DFT results

Ti4Rh3Au5 in C2/m
functional: r²SCAN+rVV10
E_f: -0.46 eV per atom

GaNi2Si in P4/mmm, no. 123
functional: DFT-PBEsol
E_f: -0.46 eV per atom

CsKAuP in Ama2
functional: BEEF-vdW
E_f: -0.48 eV per atom

Cd3Pd3Zn2 in Immm
functional: rev-vdW-DF2
remark: doubtful: it includes the strain energy of another functional's geometry
E_f: -0.33 eV per atom

CsAuMnTe2 in Cmme
functional: DFT-PBEsol
remark: not the ground state
E_f: -0.36 eV per atom

GeLaNO2 in Imma, no. 74
functional: MACE-MPA-0+D3(BJ) (machine-learned potential)
E_f: -2.04 eV per atom

AlAs2Ga3Sb2 in R3m, no. 160
functional: MACE-MPA-0 (machine-learned potential)
E_f: -0.23 eV per atom

Heusler Pd2ScSn in Fm-3m, no. 225
functional: r²SCAN+SOC
E_f: -0.90 eV per atom